First-principles data

Compound	Symmetry	Case	expt.	Functional	Result
ScPdAu3	Cm	-	-	DFT-r2SCAN	net magnetic moment μ 0.00 Bohr magnetons per atom
ilmenite-type MgGeO3	R-3	-	density 4.97 g/cm³ (ilmenite)	DFT-r2SCAN	crystal density 4.96 g/cm³; energy relative to competing phases 9 meV/atom; cohesive energy 5.16 eV/atom
strontium nickel silicide (Sr3Ni7Si4)	P6_3/mmc, No. 194	-	-	r2SCAN+rVV10	spin polarization of the current (negative for minority spin) 0.0 %; rms Fermi velocity 5.79 10⁵ m/s; min. plasma freq. over all directions 0.38 eV; ρ × λ 11.9 10⁻¹⁶ Ω m²; ρλ along the best axis 7.9 10⁻¹⁶ Ω m²; ωp (maximum over directions) 6.25 eV
intermetallic ThPtAu	P-6m2, No. 187	-	-	DFT-PBE	formation energy -0.86 eV/atom
rubidium sodium lutetium fluoride (Rb5Na7Lu4F24)	P2, No. 3	compare: mixture	-	DFT-PBEsol	PBEsol equilibrium volume 16.00 Å³ per atom; E_f (PBEsol) -3.265 eV/atom
lead zinc sulfide (PbZnS2)	Pnma, No. 62	-	-	DFT-r2SCAN	cell volume per atom 23.8 Å³ per atom
intermetallic V2Ga5	P4/mbm, No. 127	-	-	DFT-r2SCAN	crystal density 6.92 g/cm³; energy relative to competing phases -97 meV/atom; cohesive energy 3.67 eV/atom; DOS(EF) 0.19 per eV per atom
potassium gold antimonide (K2AuSb)	Cmcm, No. 63	-	-	r2SCAN, of the electrons alone, at long wavelengths	n_max − n_min 0.737; RI 2.644
cesium niobium tungsten oxide (CsNbWO6)	Cc, No. 9	-	-	DFT-r2SCAN	formation energy -2.65 eV/atom
potassium sodium magnesium fluoride (KNaMg2F6)	R3, No. 146	-	-	DFT-r2SCAN	total (electronic + ionic) dielectric constant 9.9
sodium telluride (Na2Te)	Fm-3m, No. 225	-	formation enthalpy -84 kcal/mol, or -1.21 eV/atom (298 K)	r2SCAN+rVV10	formation energy -1.11 eV/atom
Sc2NSe	P63/mmc	-	-	DFT-r2SCAN	formation energy -1.93 eV/atom